Li3As (P63/mmc), neutral Li interstitial, 24-atom cell
functional: r²SCAN
max. displacement of host atoms: 0.539 Å

magnesium germanide (Mg2Ge) (No. 189), (10-10) surface plane, thickness t = 18.5 Å
functional: HSE12
D(E) averaged from about 0.2 eV below to about 0.2 eV above EF: 0.128 states/eV per atom

MgVI4 (P2/m), sheet, 2 layers
functional: DFT-LDA
magnetic moment: 0.5 Bohr magnetons per atom

Cr3Si-type V3Ge, Sb_Ge center, site fraction 1/8
functional: BEEF-vdW
D(E) averaged from about 0.4 eV below to about 0.4 eV above EF: 1.272 states/eV per atom

Zr5Ti3O4 (No. 8)
functional: GGA-PBEsol
formation enthalpy: -1.8 eV atom⁻¹

Sn3S4Se2, Va_Se[0] center in a sheet, supercell of 27 atoms
functional: HSE06@PBE
remark: doubtful
electron affinity (EA): 4.7 eV

1T-titanium diselenide (No. 164), Mo_Ti center, site fraction 1/9
functional: mBEEF
D(E) averaged from about 0.4 eV below to about 0.4 eV above EF: 0.251 states/eV per atom
spin polarization ratio near the Fermi energy: 30.52 %
net μ_spin per cell: 2.303 Bohr magnetons
maximum spin magnetic moment on a single atom: 1.809 Bohr magnetons

InAl2GaP3As (Pm)
functional: HSE12
remark: doubtful
me*: 0.32 m_0

CsKTi2O12I2 (C2)
functional: r²SCAN
volume: 17 Å³ per atom

CaZn4Ge3 (P4/mmm), neutral Ge vacancy (8-fold site), 32-atom cell, from the pure elements
functional: GGA-PBEsol
remark: doubtful
ΔEf: 0.2 eV

MgVO3 (Cmcm)
functional: LAK
remark: doubtful: it includes the strain energy of another functional's geometry
formation enthalpy: -2.9 eV atom⁻¹

Cs2PdS2 (Cmc21)
functional: HSE
volume: 30 Å³ per atom

Mg5Al9 (No. 166), Mg_Al[0] center (site 1 of 3), supercell of 56 atoms
functional: HISS
D(E) averaged from about 0.4 eV below to about 0.4 eV above EF: 0.350 states/eV per atom

Ta4Cr7Mo (No. 20), pair in the middle configuration
functional: SCAN+rVV10
D(E) averaged from about 0.4 eV below to about 0.4 eV above EF: 0.978 states/eV per atom

Zr2Nb3Fe (No. 166), Ru_Fe center, site fraction 1/4
functional: r²SCAN
substitution energy: -1.5 eV

Ba2Y2O5 (No. 12)
functional: MACE-MPA-0 (machine-learned potential)
formation enthalpy: -3.2 eV atom⁻¹

WIr8 (No. 139), (0 0 1) surface plane, thickness t = 7.7 Å
functional: vdW-DF3-opt1
remark: doubtful: it includes the strain energy of another functional's geometry
surface formation energy: 3.6 J/m²

Pd4Au2Cu5 (C2/m), (100) surface, 6.4 Å film
functional: r2SCAN+SOC
surface formation energy: 1.7 J/m²

Ca8Pd6CuAg (Fmm2)
functional: DFT-LDA
D(E) averaged from about 0.4 eV below to about 0.4 eV above EF: 0.368 states/eV per atom

CdHgTe2 (No. 152), Li_Hg center, site fraction 1/9
functional: r2SCAN+D3(BJ)
substitution energy: -0.7 eV

Pb4SnTe5 (No. 139), (1 0 0) surface plane, thickness t = 9.1 Å
functional: HSE
valence band maximum below the vacuum level: 4.8 eV

BaSr2In3, (101) thin film, slab thickness ca. 8 Å, Miller indices {310} in the underlying cubic lattice, Tl substitution at the outermost In positions
functional: TASK
D(E) averaged from about 0.2 eV below to about 0.2 eV above EF: 0.566 states/eV per atom

Sc4RhAu2Ag (No. 166), (11-20) surface plane, thickness t = 11.8 Å
functional: r²SCAN
D(E) averaged from about 0.2 eV below to about 0.2 eV above EF: 0.726 states/eV per atom

PtNiCuRu (Imm2)
functional: MACE-MPA-0 (machine-learned potential)
volume: 13 Å³ per atom

CoPd2 (No. 12), (0 0 1) surface plane, thickness t = 5.9 Å
functional: PBEsol+DMFT
largest paramagnetic-state d-shell local moment at long times: 1.789 Bohr magnetons
largest unscreened (instantaneous) d-shell local moment: 1.984 Bohr magnetons

Ni2AuSn (I4/mmm)
functional: PET-OMat-S (machine-learned potential)
frequency of the lowest Γ-point optical mode (negative values denote imaginary frequencies): 27.87 cm-1

Nb2Cu, (001) film, about 9 Å thick, with Cr for the outermost Nb
functional: GGA-PBEsol
magnetic moment: 0.6 Bohr magnetons per atom

AuCu2InSn4 (No. 164), (11-20) surface plane, thickness t = 10.8 Å
functional: r2SCAN+SOC
work function Φ: 4.4 eV

LaPt3Al2 (No. 63), La_i[0] center, supercell of 24 atoms
functional: OFR2
D(E) averaged from about 0.4 eV below to about 0.4 eV above EF: 0.451 states/eV per atom

Au5Ag4Al (No. 123), (1 1 0) surface plane, thickness t = 8.3 Å
functional: v2-sregTM
calculated Eg: 0.0 eV

Mg3Nb6O11 (No. 164), Co_Nb center, site fraction 1/12
functional: r²SCAN
net μ_spin per cell: 2 Bohr magnetons
maximum spin magnetic moment on a single atom: 2.058 Bohr magnetons

TiAl2 (I41/amd), (001) surface, 18.1 Å film
functional: GGA-PBEsol
D(E) averaged from about 0.2 eV below to about 0.2 eV above EF: 0.446 states/eV per atom